amorphous SiO2 with 4.1 F per nm², etch step (*O)2SiF2 + COF2(g) → (*O)SiF3 + *OCOF (COF2 breaking the Si-O back bond), at the Si that starts bonded to F at 1.56, F at 1.58, O at 1.60 and O at 1.61 Å, whose 1.61 Å bond breaks, 1.45 nm² cell; r2SCAN+rVV10 (remark: one patch of a glass that a learned potential made; one site of one small amorphous model; the surface is metastable, as it has a lower form); length of the new Si-F bond in the product: 1.57 Å; length of the new O-C bond in the product: 1.34 Å
H/Si(100)-(2×1) with H-Si-Si-H dimers, etch step (*Si)2(*SiH)SiF + HF(g) → (*Si)2SiF2 + *SiH2 (HF breaking the Si-Si dimer bond; biaxially strained by +2%), 1.23 nm² cell; r2SCAN+rVV10; length of the new Si-F bond in the product: 1.60 Å; length of the new Si-H bond in the product: 1.48 Å